DFT results

Q: What does SCAN give for YScAu2Cd2 (space group P4/mmm) (+1.5% biaxial strain in the (110) plane)?
A: The density of states within about 0.2 eV of the Fermi energy is 0.443 states/eV per atom.

Q: What does SOGGA11 give for Zr2N2Te (space group Immm) (+3% biaxial strain in the (001) plane)?
A: The volume is 20 Å3/atom.

Task: estimate the LDA result for Zr2GaB (space group R-3m, No. 166) (ε_biax = +1% in the (11-20) plane).
Answer: theoretical E_gap 0.0 eV

Task: estimate the rev-vdW-DF2 result for wurtzite CdSe.
Answer: formation energy -0.6 eV/atom
In experiments on it, the formation enthalpy is -136 kJ/mol (hexagonal).

Q: What does PBEsol give for Na2CuSnCl6 (space group R3, No. 146) (pressure: 2 GPa)?
A: The volume is 22 Å3/atom.

Q: What does PET-OMat-S (machine-learned potential) give for Li2MgNi3H9 (space group P-3m1) (-3% biaxial strain in the (0001) plane)?
A: The volume is 7 Å3/atom.

Task: estimate the LDA result for SiN2 (space group Pa-3) (-2.4% uniaxial strain along [001]) (remark: doubtful).
Answer: electron band mass 0.54 m₀

Task: estimate the PBEsol result for TiWNi2Si2 (space group P21/m).
Answer: volume 13 Å3/atom

Task: estimate the HSE06 result for IrCo3 (space group Imm2) (-0.8% biaxial strain in the (001) plane) (remark: doubtful: the cells may be in different spin or electronic states, so their differences needn't come from the stated change).
Answer: magnetic moment per atom 1.7 μ_B/atom

Q: What does WC give for ordered Cd0.5Hg0.5S0.5Se0.5 (space group P3m1, No. 156) (-2.4% (0001) biaxial strain, out-of-plane dimension fixed)?
A: The theoretical E_gap is 0.0 eV.

Task: estimate the HSE06 result for Ba2Ca2SbBiS (space group I4mm, No. 107).
Answer: a-axis length 5.268 Å, length of lattice vector c 18.12 Å, volumetric mass density 4.738 g/cm^3 and mean nearest-neighbor separation 3.025 Å

Task: estimate the HSE06 result for Hf3Nb3Pt2 (space group Pmm2, No. 25) (uniaxial strain ∥ [010]: -4.5%, transverse dimensions constant).
Answer: theoretical E_gap 0.0 eV

Q: What does HSE06+D3 give for ordered Ti0.25Zr0.75SSe (space group P3m1, No. 156) (ε_[1-100] = -0.5%, uniaxial)?
A: The volume is 24 Å3/atom.

Q: What does r2SCAN give for Ca2RhZnO6 (space group C2/m, No. 12) (pressure: 2.5 GPa)?
A: The max. atomic spin moment ms is 1.481 Bohr magnetons and the median energy of optical excitations is 1.173 eV.

Task: estimate the rev-vdW-DF2 result for CrGaSe3 (space group P21/m) (spins ferromagnetic) (remark: doubtful).
Answer: direction-averaged hole mass mh (harmonic mean) 0.732 m₀

Q: What does LDA give for Ag4Mg5Tl (space group P4/mmm, No. 123)?
A: The density of states within about 0.2 eV of the Fermi energy is 0.287 states/eV per atom.